DFT results

According to r2SCAN+D3(BJ), 1T-TiTe2 (space group P-3m1) has a density of electronic states g(E) within roughly 0.2 eV on either side of the Fermi level of 0.428 states/eV per atom and a mean Fermi speed of 3.995 10⁵ m/s.
At the SCAN level, In3NAs2 (space group P3m1) (biaxially strained by +2% in the (10-10) plane) shows a density of electronic states g(E) within roughly 0.2 eV on either side of the Fermi level of 0.116 states/eV per atom.
According to HSEsol, B2 RuAl (space group Pm-3m) (+4.5% shear strain between [001] and [110]) has a density of electronic states g(E) within roughly 0.2 eV on either side of the Fermi level of 0.609 states/eV per atom, a mean Fermi speed of 6.832 10⁵ m/s, an E(ε) − E(0) of 11.50 meV atom⁻¹ and a shear stress component of 6.330 GPa.
At the HSE06 level, WNi3 (space group P63/mmc) shows a density of electronic states g(E) within roughly 0.2 eV on either side of the Fermi level of 0.607 states/eV per atom.
According to LDA, MnFe2 (space group Cmcm) (biaxially strained by +1.2% in the (100) plane) has a density of electronic states g(E) within roughly 0.2 eV on either side of the Fermi level of 1.231 states/eV per atom.
At the r²SCAN level, TiZr4 (space group R-3m) shows a density of electronic states g(E) within roughly 0.2 eV on either side of the Fermi level of 1.856 states/eV per atom, an orientationally averaged unscreened plasma frequency of 4.677 eV, an ω_p (basal plane) of 4.800 eV, a Drude ħω_p (c-axis component) of 4.422 eV, a direction-averaged resistivity scaling figure of merit (ρ_0λ) of 7.464 10⁻¹⁶ Ω m² and a ρλ figure of merit for basal-plane transport of 7.036 10⁻¹⁶ Ω m².
At the PBEsol level, BaLaCuO4 (space group I4mm) (+3% biaxial strain in the (001) plane) shows a density of electronic states g(E) within roughly 0.2 eV on either side of the Fermi level of 0.230 states/eV per atom, an E(ε) − E(0) of 12.96 meV atom⁻¹ and an average in-plane stress (σ_xx + σ_yy)/2 (tensile > 0) of 5.036 GPa.
According to PBEsol, Ti3NbMoAl3 (space group P4mm) has a density of electronic states g(E) within roughly 0.2 eV on either side of the Fermi level of 1.121 states/eV per atom.
At the BEEF-vdW level, Hf2Sn2O (space group P4/mmm) shows a density of electronic states g(E) within roughly 0.2 eV on either side of the Fermi level of 0.437 states/eV per atom.
According to HSE06, SrMgMnPt2 (space group I-4m2) (remark: not the ground state) has a density of electronic states g(E) within roughly 0.2 eV on either side of the Fermi level of 0.323 states/eV per atom, a spin polarization near the Fermi level of -9.34 %, a G_H of 31.13 GPa, a Young's modulus E in the Hill approximation of 82.35 GPa, an elastic stiffness c11 of 105.3 GPa and an elastic stiffness c12 of 50.99 GPa.
According to HSE06+D3(BJ), ZrSnS2Te2 (space group P3m1) (under uniaxial strain of +1.5% in the [11-20] direction) has a density of electronic states g(E) within roughly 0.2 eV on either side of the Fermi level of 0.081 states/eV per atom, an E(ε) − E(0) of 1.157 meV atom⁻¹ and a uniaxial stress (tension positive) of 1.085 GPa.
According to OFR2, Nb2Cu (space group P21/m) (lattice parameters set to V2Cu values) has a density of electronic states g(E) within roughly 0.2 eV on either side of the Fermi level of 0.525 states/eV per atom.
At the HSEsol level, Hf2CoN (space group Cmcm) (uniaxially strained by -2.4% along [010], zero transverse strain) shows a density of electronic states g(E) within roughly 0.2 eV on either side of the Fermi level of 0.324 states/eV per atom, an E(ε) − E(0) of 9.328 meV atom⁻¹ and a uniaxial stress (tension positive) of -9.619 GPa.
According to TM, Sr2BiSb2 (space group Immm) (lattice parameters set to Ba2BiSb2 values) has a density of electronic states g(E) within roughly 0.2 eV on either side of the Fermi level of 0.435 states/eV per atom.
According to HSE06, Ca2Rh (space group I4/mmm) has a density of electronic states g(E) within roughly 0.2 eV on either side of the Fermi level of 0.404 states/eV per atom and a mean Fermi speed of 7.567 10⁵ m/s.
At the r2SCAN+rVV10 level, La2NiCuC (space group P4/mmm) shows a density of electronic states g(E) within roughly 0.2 eV on either side of the Fermi level of 0.785 states/eV per atom.
At the rev-vdW-DF2 level, NbRu2Mo5 (space group I4/mmm) shows a density of electronic states g(E) within roughly 0.2 eV on either side of the Fermi level of 1.225 states/eV per atom.
At the LDA level, PbWO3 (space group Pm-3m) shows a density of electronic states g(E) within roughly 0.2 eV on either side of the Fermi level of 0.394 states/eV per atom.
At the rVV10 level, HfTiNbSn (space group P4mm) shows a density of electronic states g(E) within roughly 0.2 eV on either side of the Fermi level of 0.734 states/eV per atom and a mean Fermi speed of 3.638 10⁵ m/s.
According to r2SCAN+D3(BJ)-ATM, MoNbCN (space group P21/m) has a density of electronic states g(E) within roughly 0.2 eV on either side of the Fermi level of 0.405 states/eV per atom.
At the LDA level, EuGe2-type BaSi2 (pressure: 1 GPa) shows a density of electronic states g(E) within roughly 0.2 eV on either side of the Fermi level of 0.377 states/eV per atom and a mean Fermi speed of 5.839 10⁵ m/s.
At the r²SCAN level, L12 TiAl3 (space group Pm-3m) (biaxially strained by -0.5% in the (001) plane) shows a density of electronic states g(E) within roughly 0.2 eV on either side of the Fermi level of 0.549 states/eV per atom, a mean Fermi speed of 5.415 10⁵ m/s, an E(ε) − E(0) of 0.585 meV atom⁻¹ and an average in-plane stress (σ_xx + σ_yy)/2 (tensile > 0) of -1.238 GPa.
According to r2SCAN-L, HfTiSe2Te2 (space group P2/m) has a density of electronic states g(E) within roughly 0.2 eV on either side of the Fermi level of 0.250 states/eV per atom.
At the LDA level, BaCaMg2In2 (space group P-3m1) shows a density of electronic states g(E) within roughly 0.2 eV on either side of the Fermi level of 0.638 states/eV per atom.